Calculated properties

r2SCAN+rVV10 gives FeAl3Si2(001)/Zn2SnO4(001) [spinel (100)] a shortest interatomic distance across the interface of 1.76 Å and an interface dipole Δ of 0.685 eV.
r2SCAN+rVV10 predicts that TiN(100)/Bi2OS2(001) has a shortest interatomic distance across the interface of 2.33 Å and an interface dipole Δ of -1.35 eV.
r2SCAN gives AlZnMgNaS4 [#82] a net magnetic moment μ of 0.00 μB per atom.
r2SCAN+rVV10 predicts that Fm-3m CaS(100) on R-3m RbTmS2(10-11), fit 3 has a work of interfacial separation of 0.329 J/m^2, a shortest interatomic distance across the interface of 3.00 Å and an interface dipole Δ of 1.47 eV.
r2SCAN predicts that an a-Si0.8Sc0.2O1.38N0.35/4H-SiC stack (remark: a learned potential made the glass) has a dielectric layer mass density of 2.54 g/cm3 and an insulator ε_∞ of 2.70.
r2SCAN+rVV10 predicts that Fm-3m NaCl(100) on Fddd Sc2Se3(001), fit 2 has a work of interfacial separation of 0.347 J/m^2, a shortest interatomic distance across the interface of 2.64 Å and an interface dipole Δ of -1.38 eV.
r2SCAN predicts that a Sc3Si5/Si(100) Schottky contact has a γ_int of 0.934 J/m^2.
r2SCAN+rVV10 gives Im-3m Mo(111) on P21/m PbTi3O7(001) (remark: this method failed a lab check: work of separation) a work of interfacial separation of 2.05 J/m^2.